Computed values

Compound	Symmetry	Case	Theory	Remark	Result
Nb4N3	I4/mmm	Pt migration by the vacancy mechanism, on Nb's site, paired with a vacancy of Nb, rich limits set by the pure elements or spontaneous vacancies, ignoring other compounds	DFT (r2SCAN)	this method missed its lab check; diffusion in real samples may be far faster	activation energy for diffusion including vacancy formation in the niobium-rich limit 4.84 eV; activation energy for diffusion including vacancy formation in the nitrogen-rich limit 3.21 eV
Ta (tantalum)	No. 229	Li diffusion via vacancies, occupying the Ta lattice site, associated with a missing Ta atom	DFT (r2SCAN)	this method missed its lab check on differences between solutes	intrinsic diffusion activation energy (equilibrium vacancies) 3.79 eV; activation energy of diffusion at a fixed vacancy concentration 0.63 eV